Simulation summary

We ran r2SCAN meta-GGA on Au2Si [Fm-3m, cubic] and found that its density of states within about 0.4 eV of the Fermi level is 0.354 states/eV per atom.

When a neutral vacant fluorine site in TiKCs2F6 [Fm-3m, cubic] (simulation box of 30 atoms) is calculated with r2SCAN meta-GGA, the density of states within about 0.4 eV of the Fermi level is 0.249 states/eV per atom, the spin polarisation near the Fermi level is 99.82 %, the net spin moment of the cell is 3.998 μB and the largest spin moment on one atom is 1.165 μB.

We ran N12 on tungsten replacing molybdenum (8-fold site) in CoMo3V4 [P4/mmm, tetragonal] (sublattice concentration 1/12) and found that its density of states within about 0.4 eV of the Fermi level is 1.006 states/eV per atom, its spin polarisation near the Fermi level is 7.90 %, its net spin moment of the cell is 4.071 μB and its largest spin moment on one atom is 0.867 μB.

We ran HSE06 hybrid DFT on Ti substituting for Ta in TaAl2 [Pnma] (1 in 8) and found that its density of states within about 0.4 eV of the Fermi level is 0.308 states/eV per atom.